DFT results

[r2SCAN+SOC] rhombohedral BaPd2Ga intermetallic (R-3m, rhombohedral): atomic volume = 23.6 A^3/atom
[r2SCAN+rVV10] Hf8Co4SnSb3 (Cm): atomic volume = 19.1 A^3/atom
[WC] tetragonal barium strontium tungsten oxide (BaSrW2O8) (I-4, tetragonal): atomic volume = 15.5 A^3/atom
[DFT (r2SCAN)] monoclinic Cu2 S1 Se1 Te1 Zr1 (C2/m, monoclinic): atomic volume = 22.9 A^3/atom
[rigid-ion Morse (force field)] orthorhombic Ge1 O8 Si1 Sr4 (F222, orthorhombic): atomic volume = 16.2 A^3/atom
[DFT (r2SCAN)] cubic WRu2Zn intermetallic (Fm-3m, cubic): atomic volume = 14.0 A^3/atom
[DFT (r2SCAN)] tetragonal WMnRh6 intermetallic (P4/mmm, tetragonal): atomic volume = 14.0 A^3/atom
[PET-OMAD-S (machine-learned potential)] Y3Zn2Ga (P4/mmm): atomic volume = 21.8 A^3/atom
[PBEsol+SOC] tetragonal TiTa2 intermetallic (I4/mmm, tetragonal): atomic volume = 17.2 A^3/atom
[DFT-PBEsol] monoclinic Cd1 Co2 Li4 Mg1 N4 (Pm, monoclinic) (remark: not the ground state; doubtful: it relaxed to a cell whose proportions differ from the given one's by over 8%): atomic volume = 9.9 A^3/atom
[DFT-PBEsol] monoclinic As2 Ga1 In2 Sb1 (C2/m, monoclinic): atomic volume = 22.8 A^3/atom
[optPBE-vdW] monoclinic magnesium cadmium mercury oxide (MgCdHg3O5) (Cm, monoclinic): atomic volume = 14.0 A^3/atom
[DFT-PBEsol] triclinic Be4 Bi1 P4 Sb3 Sn4 (P1, triclinic): atomic volume = 23.4 A^3/atom
[hybrid DFT (HSE06)] tetragonal strontium silver sulfide (SrAg2S2) (I4/mmm, tetragonal): atomic volume = 21.5 A^3/atom
[DFT (r2SCAN)] tetragonal CaY2Zn2 intermetallic (P4/mbm, tetragonal): atomic volume = 26.1 A^3/atom
[DFT-PBEsol] AgZn4 (I4/m): atomic volume = 14.4 A^3/atom
[SevenNet-0 (machine-learned potential)] cubic Y2RuNi intermetallic (Fm-3m, cubic): atomic volume = 19.8 A^3/atom
[MS-PBEl] orthorhombic Ag1 Au1 Ba2 Mg4 Si2 (Amm2, orthorhombic): atomic volume = 25.1 A^3/atom
[DFT-PBEsol] ZrTi3Ta4Ge4 (Amm2): atomic volume = 17.1 A^3/atom
[N12] monoclinic Ca2 Ge1 N4 Si3 Sr2 (Pm, monoclinic): atomic volume = 15.6 A^3/atom
[DFT-PBEsol] orthorhombic Cd2 Cs1 Li2 Rb1 Te4 (C222, orthorhombic): atomic volume = 31.9 A^3/atom
[r2SCAN+D3(BJ)] triclinic Bi2 Cl8 Se1 Te3 (P1, triclinic): atomic volume = 31.7 A^3/atom
[DFT-PBEsol] BaSrPo2 (P4/mmm): atomic volume = 41.6 A^3/atom
[hybrid DFT (HSE06)] Sc4Tl3InSe8 (R-3m): atomic volume = 26.1 A^3/atom